Crystal	Case	Method	Remark	ZPE correction (permeation TS minus free-gas reference) [eV]
one O2 molecule on suspended single-layer hexagonal BN with a 10-atom vacancy of two fused hexagonal rings, each of the 8 rim atoms bearing one H	relaxed defect asymmetric between its two sides, one designated the upper	r²SCAN+rVV10	the molecule can also react with the sheet	0.018